First-principles data

Crystal	Space group	System	Theory	Ionization energy [eV]
Ca1 Cu1 P1	P63/mmc, hexagonal	(11-20) facet, thickness t = 4.0 Å	DFT (PBEsol)	3.84